First-principles data

When an O atom (bonded to 2 In and 2 Zn; 2.78 Å from the defect) at interstitial H (charge -1; as H on metal; nearest metals Zn at 1.8 Å, In at 2.0 Å, Zn at 2.8 Å, Zn at 3.0 Å and In at 3.0 Å) in a-In-Zn-O (cation ratio In:Zn = 1:2) is calculated with LAK on r2SCAN geometries (remark: such values missed their lab check; a learned potential made the glass; usually not the lowest form at this charge; the sign means little, as η is near 1), the ¹⁷O quadrupolar coupling constant C_Q is -2.04 MHz.